Calculated properties

compound & space group & system & functional & remark & ²⁹Si HFC Axx (principal value of smallest magnitude) [MHz] & ²⁹Si principal hyperfine coupling constant (intermediate in magnitude) [MHz] & ²⁹Si principal hyperfine coupling constant of largest magnitude [MHz] \\
\hline
zinc-blende Si0.5Ge0.5 & - & P_Ge-V_Si, an ordered alloy, charge 0, spin 1/2, about Cs symmetry, nucleus: Si with 4 Ge at 2.40 to 2.41 Å, 6.1 Å from the atom with the most spin, mean of 2 alike & HSE06 hybrid DFT & the isotropic part lacks core polarization & -9.04 & -9.54 & -16.5 \\
4H-silicon carbide & - & As_Si-V_C, 4H polytype, charge +2, spin 1/2, on the hexagonal site of C and the hexagonal site of Si, about C3v symmetry, nucleus: Si with 4 C at 1.87 to 1.93 Å, 5.33 Å from the atom with the most spin, mean of 6 alike & HSE06 hybrid DFT & the isotropic part lacks core polarization & -3.34 & -3.40 & -4.08 \\
silicon & - & Pt_Si-O_i, charge -1, spin 1/2, about Cs symmetry, nucleus: Si with 1 Pt at 2.34 Å and 3 Si at 2.34 to 2.36 Å, 2.34 Å from the atom with the most spin, mean of 2 alike & HSE06 hybrid DFT & sensitive to the k-mesh; rough, as it's sensitive to the k-mesh; the isotropic part lacks core polarization & -84.4 & -86.0 & -135 \\
quartz (silica) & P3221 & B_Si-Ga_Si, charge -1, spin 1/2, about C1 symmetry, nucleus: Si with 4 O at 1.60 to 1.62 Å, 3.56 Å from the atom with the most spin & HSE06 hybrid DFT & the isotropic part lacks core polarization & 1.22 & 2.62 & 2.97 \\
beta-silicon nitride & P63/m & point defect N_i, charge 0, spin 1/2, about Cs symmetry, nucleus: Si with 4 N at 1.70 to 1.71 Å, 2.81 Å from the atom with the most spin & HSE06 hybrid DFT & the isotropic part lacks core polarization & 17.9 & 18.3 & 19.0 \\
sinoite (disilicon dinitride oxide) & - & H_i-H_i, charge +1, spin 1/2, about C1 symmetry, nucleus: Si with 1 O at 1.62 Å and 3 N at 1.72 to 1.73 Å, 2.72 Å from the atom with the most spin & HSE06 hybrid DFT & this charge is never the stable one; the isotropic part lacks core polarization & -0.57 & -0.63 & -2.40 \\
hafnium silicate & I41/amd & V_O-V_O, charge -1, spin 1/2, about C1 symmetry, nucleus: Si with 3 O at 1.69 to 1.70 Å, 3.02 Å from the atom with the most spin & HSE06 hybrid DFT & this charge is never the stable one; the isotropic part lacks core polarization & 65.7 & 79.5 & 86.3 \\